Simulation summary

Q: What does DD-PBE0 give for one added water molecule (whole or as two hydroxyls) in amorphous InGaZnO4 of low density (5.24 g/cm³) (at a site beside a void where it rests at charge 0 as two hydroxyls, with O bonded to Zn at 2.04 Å, In at 2.15 Å, In at 2.61 Å, and O bonded to Zn at 1.90 Å, Zn at 2.00 Å) (remark: a learned potential made the glass; not checked against measurements, and a related check on crystals missed; one site in one model)?
A: The energy as two hydroxyls less that as the whole molecule is -0.53 eV.